With PET-MAD-S 1.6 (machine-learned potential), we obtain for an As dopant on a Ge site (5-fold site) in Ge3LaRu (space group I4mm) (substituted fraction x = 1/15) a ΔE_sub of -0.54 eV.
With MACE-MPA-0 (machine-learned potential), we obtain for a Hf dopant on a Nb site in Mo5Nb (space group C2/m) (substituted fraction x = 1/6) a ΔE_sub of 0.00 eV.
With HSE06, we obtain for Fe substituting for Sb in tetradymite-type Sb2SeTe2 (space group R-3m) (1 in 14) (remark: doubtful: it includes the strain energy of another functional's geometry) a ΔE_sub of -0.22 eV.
With OFR2, we obtain for Pt substituting for Nb in A15 Nb3Si (space group Pm-3n) (1 in 24) (remark: doubtful: it includes the strain energy of another functional's geometry) a ΔE_sub of -1.23 eV.
Calculations on an Au dopant on a vanadium site in Cu3Au-type Ir3V (substituted fraction x = 1/8) with PET-OMat-S (machine-learned potential) yield a ΔE_sub of 3.21 eV.
Calculations on an Ag dopant on a Pd site in AuCuPdSc (space group I-4m2) (substituted fraction x = 1/8) with r²SCAN yield a ΔE_sub of 1.21 eV.
With PBEsol, we obtain for a Br dopant on a Se site in CdSSe2Zn2 (space group I-4m2) (substituted fraction x = 1/10) a ΔE_sub of 1.02 eV.
With rev-vdW-DF2, we obtain for a Pt dopant on a Si site in orthorhombic silicon(IV) selenide (space group Ibam) (substituted fraction x = 1/12) (remark: doubtful: it includes the strain energy of another functional's geometry) a ΔE_sub of 2.09 eV.
With HSE06+D3(BJ), we obtain for a Pb dopant on a Bi site (site 1 of 2) in bismuth disulfide (space group C2/m) (substituted fraction x = 1/12) (remark: doubtful: it includes the strain energy of another functional's geometry) a ΔE_sub of 0.69 eV.
Calculations on a Cr dopant on a Fe site in Fe2PdPtSi2 (space group P4mm) (substituted fraction x = 1/8) with PET-OMat-S (machine-learned potential) yield a ΔE_sub of 0.60 eV.
With r²SCAN, we obtain for a Zr dopant on a Ga site (4-fold site) in Ca2Ga2O5 (space group Ima2) (substituted fraction x = 1/8) (remark: doubtful) a ΔE_sub of -1.06 eV.
Calculations on a Sn dopant on an Al site in Al4CoFe2 (space group I4/mmm) (substituted fraction x = 1/16) with MACE-MPA-0 (machine-learned potential) yield a ΔE_sub of 1.24 eV.
With r2SCAN+D3(BJ), we obtain for an Al dopant on a Pt site in PtS4Ti (space group P-3m1) (substituted fraction x = 1/6) a ΔE_sub of -1.45 eV.
With PET-OMat-S (machine-learned potential), we obtain for Ni substituting for Au (next to 6 Sb) in Au4GeSb3 (space group Pm-3m) (1 in 16) a ΔE_sub of -0.26 eV.
With r²SCAN, we obtain for an I dopant on a Se site (5-fold site) in CaSe4Y2 (space group P2/m) (substituted fraction x = 1/16) a ΔE_sub of 1.48 eV.
With PBEsol, we obtain for a Re dopant on a Fe site in iron disilicide (space group P4/mmm) (substituted fraction x = 1/8) a ΔE_sub of 1.20 eV.